Simulation summary

iPrOH adsorbed on Si(100)-(2×1), with one F on each dimer atom, molecular adsorption, coverage 0.85 nm⁻² / HSE06-D3//r²SCAN+rVV10 (remark: not checked against measurements) / adsorption energy E_ads (negative = exothermic) -0.55 eV
TaF5 adsorbed on Si-terminated TaSi2(10-12) precovered with 6.5 CH3 per nm², 1.53 nm² cell / RPBE//rev-vdW-DF2 (remark: the same calculation in rev-vdW-DF2 missed its lab check on clean surfaces; the surface itself rearranges) / E_ads (negative if bound) 0.30 eV
MoOCl₄ on clean monoclinic ZrO₂(1̄11), molecular adsorption, coverage 0.75 nm⁻² / RPBE-D3//r²SCAN+rVV10 (remark: not checked against measurements; partly dissociated, with a bond stretched by over 18%) / adsorption energy E_ads (negative = exothermic) -2.70 eV
methyl alcohol adsorbed on an uncovered ruthenium (101̄0) surface, molecular adsorption, coverage 1.09 nm⁻² / RPBE (remark: the same calculation in r2SCAN+rVV10 missed its lab check) / adsorption energy E_ads (negative = exothermic) -0.35 eV
H2 adsorbed on Al-terminated γ-TiAl(110) precovered with 10.2 CH3 per nm², lateral cell area: 1.37 nm² / rev-vdW-DF2 (remark: this method missed its lab check on clean surfaces; the surface itself rearranges; the layer rearranges into a lower form than its reference; the layer has a lower arrangement that the search missed; may include a further rebuilding of the surface) / E_ads (negative if bound) -0.10 eV / adsorption energy penalty vs. the clean surface (positive = weaker binding) -0.05 eV
SiH(NMe2)3 adsorbed on bare GaN(10-10), molecular adsorption, coverage 1.01 nm⁻² / HSE06-D3//r²SCAN+rVV10 (remark: not checked against measurements; at best metastable, as a reacted form is lower in r2SCAN+rVV10) / adsorption energy E_ads (negative = exothermic) -2.28 eV
EtOH adsorbed on bare WC(0001), ending in W, coverage 1.14 per nm², intact / r²SCAN+rVV10 (remark: this method missed its lab check) / adsorption energy E_ads (negative = exothermic) -1.07 eV
SiCl4 adsorbed on Si-terminated CoSi2(111) precovered with 3.4 (EtCp) per nm², 1.49 nm² cell / RPBE//rev-vdW-DF2 (remark: the same calculation in rev-vdW-DF2 missed its lab check on clean surfaces; the layer has a lower arrangement that the search missed) / E_ads (negative if bound) 0.25 eV
adsorbed SiH₃Cl on the silicon-terminated (111) surface of NiSi₂ already bearing 7.8 CO per square nanometer, lateral cell area: 1.15 nm² / rev-vdW-DF2 (remark: this method missed its lab check on clean surfaces; the surface itself rearranges; the layer rearranges into a lower form than its reference; an adsorbed state may be short-lived; the layer has a lower arrangement that the search missed; the layer is metastable) / E_ads (negative if bound) -0.38 eV / adsorption energy penalty vs. the clean surface (positive = weaker binding) -0.09 eV
adsorbed RuCl₂(CO)₃ on the aluminum-terminated (100) surface of RuAl already bearing 3.7 C₂H₅ per square nanometer, lateral cell area: 1.07 nm² / rev-vdW-DF2 (remark: this method missed its lab check on clean surfaces; the layer rearranges into a higher form than its reference, and a lower one may exist) / E_ads (negative if bound) -3.49 eV
Hf(NMe2)4 adsorbed on β-Si3N4(10-10) with 4.5 NH2 and 4.5 NH per nm², molecular adsorption, coverage 0.76 nm⁻² / r²SCAN+rVV10 (remark: not checked against measurements) / adsorption energy E_ads (negative = exothermic) -1.19 eV
N₂O on clean Pd(111), molecular adsorption, coverage 0.95 nm⁻² / vdW-DF2 (remark: the same calculation in r2SCAN+rVV10 missed its lab check) / adsorption energy E_ads (negative = exothermic) -0.20 eV
Hf(NMe2)4 adsorbed on fluorinated MgO(111), with 13.1 bridging F per nm², coverage 1.09 per nm², intact / r²SCAN+rVV10 (remark: not checked against measurements; a dense layer's value rather than a lone molecule's) / adsorption energy E_ads (negative = exothermic) -0.63 eV
adsorbed NF₃ on an isolated S-deficient MoS₂ monolayer, one out of every 16 upper-face S atoms being absent, molecular adsorption, coverage 0.72 nm⁻² / HSE06-D3//r²SCAN+rVV10 (remark: not checked against measurements; at best metastable, as a reacted form is lower in r2SCAN+rVV10) / adsorption energy E_ads (negative = exothermic) -0.20 eV
W(NtBu)2(NMe2)2 adsorbed on a free monolayer of WS2, molecular adsorption, coverage 0.72 nm⁻² / rev-vdW-DF2//r²SCAN+rVV10 (remark: not checked against measurements) / adsorption energy E_ads (negative = exothermic) -0.80 eV
H2O adsorbed on Mo(110) precovered with 2.3 (EtCp) per nm², 1.75 nm² cell / r²SCAN+rVV10//rev-vdW-DF2 (remark: the same calculation in rev-vdW-DF2 missed its lab check on clean surfaces) / E_ads (negative if bound) -0.48 eV